First-principles data

In₂Al₃As₄Sb (#44)
functional: PBEsol
E_f: -0.26 eV per atom

TiVSn2S8 (P2/m)
functional: BEEF-vdW
remark: doubtful: it includes the strain energy of another functional's geometry
E_f: -0.68 eV per atom

CuPtF₆ (#163)
functional: SevenNet-0 (machine-learned potential)
E_f: -1.36 eV per atom

Nb₂Cu₃ (#139)
functional: r2SCAN
E_f: 0.16 eV per atom

LiRuO₃ (#11)
functional: TPSS
remark: doubtful: it includes the strain energy of another functional's geometry
E_f: -1.24 eV per atom

ZrMo2SiC4 (P3m1)
functional: HSE06
remark: doubtful: it includes the strain energy of another functional's geometry
E_f: 0.12 eV per atom

MgMnRh₂ (#225)
functional: LDA
remark: not the ground state; doubtful: it includes the strain energy of another functional's geometry
E_f: -0.16 eV per atom

La₃In₂Ga (#164)
functional: MACE-MPA-0 (machine-learned potential)
E_f: -0.53 eV per atom

Pd₄Pt₄Si₃Ge (#107)
functional: HSE06
E_f: -0.77 eV per atom

TaAu2 (Immm)
functional: AM05
remark: doubtful: it includes the strain energy of another functional's geometry
E_f: -0.05 eV per atom

PbRh₂S₆ (#162)
functional: HSE06
E_f: -0.25 eV per atom

CoRh₃P₄S₄ (#146)
functional: HSE06
E_f: -0.86 eV per atom

LuAu₂O₄ (#88)
functional: MACE-MPA-0 (machine-learned potential)
E_f: -1.49 eV per atom

PbHg₂ZnTe₄ (#160)
functional: r2SCAN
E_f: -0.19 eV per atom

K2HfTaO6 (P4/mmm)
functional: MACE-MPA-0 (machine-learned potential)
E_f: -2.76 eV per atom

In₅Te₆ (#12)
functional: WC
remark: doubtful: it includes the strain energy of another functional's geometry
E_f: -0.28 eV per atom